Simulation summary

DFT (r2SCAN) gives TiCuSiAs (P4/nmm) an atomic volume of 14.6 Å3/atom. HSE06 with spin–orbit coupling predicts that the interface of In0.1875Ga0.8125As0.3125Sb0.6875 with InAsSb (37.5% Sb) on InAs(001) (remark: a layer has next to no gap) has a conduction band offset (InAs0.625Sb0.375 relative to In0.1875Ga0.8125As0.3125Sb0.6875) of -0.395 eV, a valence band offset (In0.1875Ga0.8125As0.3125Sb0.6875 relative to InAs0.625Sb0.375) of 0.0765 eV, a theoretical bandgap of In0.1875Ga0.8125As0.3125Sb0.6875 of 0.340 eV and a theoretical bandgap of InAs0.625Sb0.375 of 0.0222 eV. r2SCAN+rVV10 gives tetragonal TeO2(110) on top of rhombohedral YOF(0001) a work of separation of 0.452 J m⁻², a smallest cross-interface atomic separation of 2.36 angstrom and an interfacial dipole energy of -0.353 eV. r2SCAN+rVV10 gives tetragonal CuGaS2(110) on top of tetragonal HgCdTe2(112) [zincblende (110)] a work of separation of 0.275 J m⁻², a smallest cross-interface atomic separation of 2.47 angstrom and an interfacial dipole energy of 0.477 eV. r2SCAN+rVV10 with HSE06 band edges gives cubic RbI(100) on a hexagonal WSe2(0001) substrate a valence band offset (RbI relative to WSe2) of -0.945 eV and a conduction band offset (RbI relative to WSe2) of 2.25 eV. DFT (r2SCAN) gives B2 FeCo a crystal density of 8.34 g/cm3, an E_hull (compound itself excluded from the hull) of -21 meV atom⁻¹, a cohesive energy (E_coh) of 4.91 eV atom⁻¹ and a density of states at the Fermi level of 0.32 per eV per atom. When it is measured, the density is 8.23 g/cm³ (wairauite, calculated from X-ray cell). r2SCAN+rVV10 gives cubic pyrochlore Ca2Nb2O7(110) on top of cubic CdSe(110) a work of separation of 0.365 J m⁻², a smallest cross-interface atomic separation of 2.27 angstrom and an interfacial dipole energy of -0.366 eV. r2SCAN+rVV10 predicts that hexagonal VP(10-10) on top of FeSi-type PdGa(100) has a work of separation of 1.85 J m⁻², a smallest cross-interface atomic separation of 2.29 angstrom and a work function difference (VP minus PdGa) of 0.330 eV.